At the r2SCAN+U level, monoclinic Ba7BiCu4Ir4O24 (space group Pc) shows an enthalpy of formation of -1.8 eV atom⁻¹.
At the r2SCAN+U+rVV10 level, PbMoSbO4 (space group P42/m) shows an enthalpy of formation of -1.6 eV atom⁻¹.
According to DFT (r2SCAN), cubic Ni2ZnGa (space group Fm-3m) has an enthalpy of formation of -0.3 eV atom⁻¹.
At the r2SCANh level, tetragonal Cu16B15PS32 (space group P-4) shows an enthalpy of formation of -0.4 eV atom⁻¹.